According to PBEsol ΔSCF on r²SCAN+rVV10 geometries, an N atom (in Cl3H3N2W; bonded to 2 H and N; accepting an H bond from N, donating an H bond to Cl) of the adsorbed product of the step N-WCl4* + N2H4 → N-WCl3(NHNH2)* + HCl (earlier: WCl5 binds at N-H and loses Cl as HCl) on β-Si$_3$N$_4$(0001) slab terminated by 6.0 NH$_2$ and 6.0 NH per square nanometer of surface (surface coverage 0.67 nm⁻²) (remark: not checked against measurements; the product may have lower forms) has a chemical shift ΔE$_b$ of the nitrogen 1s binding energy relative to nitrogen bonded to 2 hydrogen atoms and to nitrogen in N$_2$H$_4$ vapour of -2.70 eV.

At the r²SCAN ΔSCF on r²SCAN+rVV10 geometries level, an N atom (in C11H24N3Zr; bonded to 2 C and Zr, and to Hf of the surface) of reacted ZrCp(NMe2)3 (turned into C11H24N3Zr (with H from the slab, on Hf and O)) on (001)-oriented monoclinic HfO$_2$ after surface hydroxylation (7.6 × 10¹⁴ OH/cm² in bridging sites) (surface coverage 0.95 nm⁻²) (remark: not checked against measurements; other products may be lower) shows a N 1s core-level shift (CLS) vs. gas-phase CpZr(NMe2)3 N bonded to 2 C and Zr, mean of 3 alike atoms of 0.16 eV, an initial-state part of the N 1s shift (relative to N bonded to 2 C and Zr in gaseous ZrCp(NMe2)3, a mean over 3 such atoms) of 1.20 eV and a final-state (screening) part of the N 1s shift (relative to N bonded to 2 C and Zr in gaseous ZrCp(NMe2)3, a mean over 3 such atoms) of -1.04 eV.

According to PBEsol ΔSCF on HSE06 geometries, an N atom (bonded to 2 Si at 1.62 to 1.65 Å with an angle of 132°; 3.8 Å from the defect's centre; 2.6 Å into the amorphous Si3N4 from the interface) at a Si dangling bond (backed by two N and one O) with As in place of the Si (charge -2; at the interface) in a stack of SiO$_2$/Si$_3$N$_4$ (remark: atoms' shifts narrowly missed their lab check; one small model of the interface) has a ΔBE(N 1s) vs. the interior mean of defect-free amorphous Si$_3$N$_4$ of -2.67 eV, an initial-state part of ΔE$_B$(N 1s) w.r.t. the mean E$_B$ of interior sites in amorphous Si$_3$N$_4$ with the defect absent of -2.70 eV and a core-hole screening part of the nitrogen 1s XPS peak shift from the mean position inside the defect-free amorphous Si$_3$N$_4$ layer of 0.03 eV.

According to RPBE ΔSCF on r²SCAN+rVV10 geometries, an N atom (bonded to 2 C and Ta) of intact adsorbed Ta(NtBu)(NEt2)3 on uncovered (111) face of iridium (surface coverage 0.63 nm⁻²) (remark: not checked against measurements) has a core-level N 1s binding-energy shift (relative to N bonded to 2 C and Ta in gaseous Ta(NtBu)(NEt2)3, after adding the adsorbate-free surface's work function) of 0.40 eV.

At the RPBE ΔSCF on r²SCAN+rVV10 geometries level, an N atom (in C16H40N4Ta, which has no bond to the surface; bonded to H, 2 C and Ta) of reacted Ta(NtBu)(NEt2)3 (turned into C16H40N4Ta (with H from the slab, with no bond to the surface)) on Ru(0001) with 1 ML of H in fcc sites (surface coverage 0.63 nm⁻²) (remark: not checked against measurements; other products may be lower; the hole is probably overscreened in this small cell) shows a core-level N 1s binding-energy shift (relative to N bonded to 2 C and Ta in gaseous Ta(NtBu)(NEt2)3, after adding the adsorbate-free surface's work function) of 2.92 eV.

According to HSE06 ΔSCF on r²SCAN+rVV10 geometries, an N atom (bonded to 2 C and Zr, and to Si of the surface; one of 2 alike) of intact adsorbed Zr(NMe2)4 on dried a-SiO$_2$ slab with a free OH coverage of 1.4 nm⁻² and strained Si exposed at the surface (surface coverage 0.69 nm⁻²) (remark: not checked against measurements; one small patch, and a learned potential made the glass; the surface is metastable, as it has a lower form) has a N 1s BE shift vs. N bonded to 2 C and Zr in TDMAZ vapor of 2.23 eV.

At the PBEsol ΔSCF on r²SCAN+rVV10 geometries level, an N atom (bonded to 2 C and Hf, and to W of the surface; one of 3 alike) of intact adsorbed Hf(NEtMe)4 on uncovered (110) face of tungsten (surface coverage 0.67 nm⁻²) (remark: not checked against measurements) shows a core-level N 1s binding-energy shift (relative to N bonded to 2 C and Hf in gaseous Hf(NEtMe)4, after adding the adsorbate-free surface's work function) of 0.79 eV.

At the r²SCAN ΔSCF on r²SCAN+rVV10 geometries level, an N atom (bonded to 2 C and Zr) of intact adsorbed Zr(NEtMe)4 on bare Mo(110) (coverage 0.65 per nm²) (remark: not checked against measurements; the hole is probably overscreened in this small cell; a charge-transfer final state, so the main line may lie higher) shows a core-level N 1s binding-energy shift (relative to N bonded to 2 C and Zr in gaseous Zr(NEtMe)4, after adding the adsorbate-free surface's work function) of 0.02 eV and a final-state (screening) part of the N 1s shift (relative to N bonded to 2 C and Zr in gaseous Zr(NEtMe)4, after adding the adsorbate-free surface's work function) of -1.61 eV.

At the PBEsol ΔSCF on HSE06 geometries level, an N atom (bonded to 2 Si at 1.74 to 1.75 Å and 1 Al at 1.90 Å; 0.0 Å from the defect's centre; 1.1 Å into the amorphous Si3N4 from the interface at the metal face (0001) of Al0.25Ga0.75N) at an N dangling bond (backed by two Si and one Al) (charge -1; 1.1 Å into the amorphous Si3N4 from the interface at the metal face (0001) of Al0.25Ga0.75N) in a stack of Si$_3$N$_4$/Al$_{0.25}$Ga$_{0.75}$N system (polar Al$_{0.25}$Ga$_{0.75}$N orientations) (remark: atoms' shifts narrowly missed their lab check; one small model of the interface) shows a XPS binding-energy shift of N 1s from the same atom's defect-free value of -2.44 eV, a N 1s core-level shift in the initial-state approximation, with respect to the same atom in the absence of the defect of -2.19 eV and a final-state term of ΔE$_B$(N 1s) relative to the same atom in the defect-free model of -0.25 eV.

According to HSE06 ΔSCF on r²SCAN geometries, an In-on-Ga substitution adjacent to a B-on-Ga substitution (InGa–BGa) in hexagonal GaN (charge 0, atom: N with 1 B at 1.62 Å, 2 Ga at 1.98 to 1.99 Å and 1 In at 2.14 Å, 1.6 Å from the defect) (remark: such values missed their lab check) has a N 1s core-electron binding energy shift (ΔCEBE) relative to the pristine lattice of 0.06 eV.

According to r²SCAN ΔSCF on r²SCAN+rVV10 geometries, an N atom (bonded to 2 C and Hf; one of 2 alike) of intact adsorbed Hf(NEtMe)4 on bare Si(100), with buckled dimers (p(2×2)) (coverage 0.42 per nm²) (remark: not checked against measurements) has a N 1s BE shift with respect to N attached to 2 C and one Hf in gas-phase tetrakis(ethylmethylamino)hafnium of 0.25 eV, an initial-state term ΔE$_{init}$ of the N 1s binding-energy shift from N with 2 C and one Hf as nearest neighbours in Hf(NEtMe)4 vapour of 1.68 eV and a ΔBE_final-state(N 1s) relative to N bonded to 2 C and Hf in TEMAHf(g) of -1.43 eV.

At the PBEsol ΔSCF on HSE06 geometries level, an N atom (bonded to 4 Ga at 1.87 to 1.97 Å; 3.1 Å from the defect's centre; 1.7 Å into the GaN from the interface at the Ga face (0001) of GaN) at an N vacancy with added F (charge +2; 1.3 Å into the GaN from the interface at the Ga face (0001) of GaN) in a stack of Al$_2$O$_3$/GaN(0001) stack (remark: atoms' shifts narrowly missed their lab check; one small model of the interface; the glass has partly ordered) shows a XPS binding-energy shift of N 1s from the same atom's defect-free value of 0.89 eV, a N 1s core-level shift in the initial-state approximation, with respect to the same atom in the absence of the defect of 0.91 eV and a final-state term of ΔE$_B$(N 1s) relative to the same atom in the defect-free model of -0.02 eV.

According to HSE06 ΔSCF on r²SCAN+rVV10 geometries, an N atom (in C9H24HfN3; bonded to 2 C and Hf, and to Al of the surface; one of 2 alike) of the adsorbed product of the step O-H* + Hf(NEtMe)4 → O-Hf(NEtMe)3* + HNEtMe on α-Al$_2$O$_3$(0001) chlorinated to 5.1 terminal Cl and 5.1 bridging OH per nm² (surface coverage 0.73 nm⁻²) (remark: not checked against measurements; the product may have lower forms) has a N 1s BE shift with respect to N attached to 2 C and one Hf in gas-phase tetrakis(ethylmethylamino)hafnium of 2.59 eV.

According to r²SCAN ΔSCF on r²SCAN+rVV10 geometries, an N atom (bonded to 2 C, and to Ga of the surface) of intact adsorbed pyridine on clean (010) surface of β-Ga$_2$O$_3$ (surface coverage 0.73 nm⁻²) (remark: not checked against measurements; the surface is metastable, as it has a lower form; less sure, as electrons probably drifted into a level that the hole pulls down) has a core-level N 1s binding-energy shift relative to N bonded to 2 C in gaseous pyridine of 1.66 eV and a final-state (screening) part of the N 1s shift (relative to N bonded to 2 C in gaseous pyridine) of -1.58 eV.

According to HSE06 ΔSCF on r²SCAN geometries, a Mg-on-B substitution adjacent to a Mg-on-B substitution (MgB–MgB) in hexagonal BN (at the measured lattice, charge -2, atom: N with 2 B at 1.41 to 1.54 Å and 2 Mg at 1.95 to 2.00 Å, part of the defect) (remark: such values missed their lab check) has a N 1s core-electron binding energy shift (ΔCEBE) relative to the pristine lattice of -3.89 eV.

According to RPBE ΔSCF on r²SCAN+rVV10 geometries, an N atom (in C6H18N3Sn; bonded to 2 C and Sn; one of 2 alike) of reacted Sn(NMe2)4 (split into C6H18N3Sn (on Cu) and C2H6N (on Cu)) on bare Cu(111) (coverage 0.67 per nm²) (remark: not checked against measurements; other products may be lower) has a N 1s BE shift vs. N bonded to 2 C and Sn in Sn(NMe2)4(g) (WF of adsorbate-free surface added) of -1.19 eV.